[TASK] Mg6Te5Se (C2/m), -3.6% uniaxial strain along [010]: orientationally averaged effective hole mass (harmonic average) = 0.380 m_0